DFT results

At the r²SCAN level, tetragonal MgMoRh6 (space group P4/mmm) shows a ⟨q_Bader⟩(Mg) of 1.61 e, a ⟨q_Bader⟩(Mo) of 1.09 e and a ⟨q_Bader⟩(Rh) of -0.45 e.
According to r²SCAN, HfZr4N (space group C2/c) has an occupation n_5d per Hf atom of 2.9, a normalized first moment of the occupied Hf 5d projected density of states about EF of -1.27 eV, an occupation n_4d per Zr atom of 2.9, a normalized first moment of the occupied Zr 4d projected density of states about EF of -1.61 eV, an occupation n_2p per N atom of 4.1 and a normalized first moment of the occupied N 2p projected density of states about EF of -4.73 eV.